{"compound": "As2MoTa", "space_group": "P-3m1, trigonal", "method": "r2SCAN", "lattice constant a [Å]": 3.360, "lattice constant c [Å]": 6.841, "density [g/cm³]": 10.60, "mean distance to the nearest neighbour [Å]": 2.575, "shortest distance between two atoms [Å]": 2.564}
{"compound": "cubic Al3Ti", "system": "Ru(Ti) center, 11.1% Ru", "method": "r2SCAN", "lattice constant a [Å]": 3.946, "mean distance from the doped site to its 12 nearest neighbours [Å]": 2.737, "change in volume per atom [%]": -0.755}
{"compound": "As4Hf3Sr", "space_group": "P63/mmc, hexagonal", "system": "Ti(Hf) center (site 2 of 2), 1 in 18", "method": "r2SCAN", "lattice constant a [Å]": 3.900, "lattice constant c [Å]": 26.52, "mean distance from the doped site to its 6 nearest neighbours [Å]": 2.661, "change in volume per atom [%]": -0.441}
{"compound": "MgLa2CoC", "space_group": "P4/mmm", "system": "B substituting for C, 1 in 6", "method": "r2SCAN", "lattice constant a [Å]": 5.486, "lattice constant c [Å]": 3.682, "mean distance from the doped site to its 2 nearest neighbours [Å]": 1.923, "change in volume per atom [%]": 1.089}